Task: estimate the DD-PBE0 on HSE06 geometries result for the (O_N + F_i) complex in gallium(III) nitride (charge +1, spin 1/2, about C1 symmetry, nucleus: Ga with 4 N at 1.89 to 1.95 Å, 1.89 Å from the atom with the most spin) (remark: this charge is never the stable one).
Answer: ⁶⁹Ga quadrupole coupling constant 16.9 MHz and atomic spin population (Voronoi partitioning) -0.003 electrons

Task: estimate the DD-PBE0 on HSE06 geometries result for the Fe_Ga defect in beta-gallia (charge 0, spin 5/2, on the Ga site with 6 O at a mean 2.00 Å, about Cs symmetry, nucleus: Ga with 4 O at 1.83 to 1.86 Å, 3.34 Å from the atom with the most spin, mean of 2 alike).
Answer: ⁶⁹Ga quadrupole coupling constant 15.9 MHz and atomic spin population (Voronoi partitioning) 0.005 electrons

Task: estimate the PBEsol on HSE06 geometries result for the F_i defect in indium gallium zinc oxide (space group P2/m) (Ga and Zn ordered in rows, charge 0, spin 1/2, about Cs symmetry, nucleus: Ga with 5 O at 1.94 to 2.11 Å and 1 F at 2.03 Å, 4.26 Å from the atom with the most spin).
Answer: ⁶⁹Ga quadrupole coupling constant 5.87 MHz and atomic spin population (Voronoi partitioning) 0.001 electrons